a Ga-site vacancy close to the Al2SiO5/GaN(0001) interface (d = 6.1 Å from interface 1 into GaN, (0001) Ga-face of GaN abutting Al2SiO5, NN: 4 N) was studied in r2SCAN meta-GGA (remark: one site in one model; a metastable level in HSE06; the defect moves or rebonds away from this site; not converged with the cell's size; the same calculation in HSE06 missed its lab check), where its trap energy ET − EV for the +3/0 transition, with respect to the GaN valence band equals 0.39 eV. vacant N site near the boundary between Si3N4 and GaN(1-100) (at a depth of 1.3 Å in amorphous Si3N4 from interface 2, 3-fold coordinated by Si) was studied in HISS (remark: one site in one model; the defect moves or rebonds away from this site; not converged with the cell's size; the same calculation in HSE06 missed its lab check), where its trap energy ET − EV for the +3/+1 transition, with respect to the GaN valence band equals 2.24 eV. a Ga vacancy near the interface of SiO2 on polar GaN (3.9 Å into the GaN from interface 2 (N-face (000-1) GaN against SiO2), site bonded to 4 N) was studied in TASK (remark: one site in one model; the same calculation in HSE06 missed its lab check), where its trap energy ET − EV for the 0/-1 transition, with respect to the GaN valence band equals 0.76 eV and its trap energy ET − EV for the -1/-2 transition, with respect to the GaN valence band equals 1.24 eV. N_O near the Al2O3/GaN(0001) interface (Ga-face (0001) GaN/amorphous Al2O3 interface 1, 0.8 Å on the a-Al2O3 side, bonded to 2 Al + 1 Ga) was studied in HISS (remark: one site in one model; the same calculation in HSE06 missed its lab check), where its trap energy ET − EV for the +1/0 transition, with respect to the GaN valence band equals 1.11 eV and its trap energy ET − EV for the 0/-1 transition, with respect to the GaN valence band equals 1.85 eV.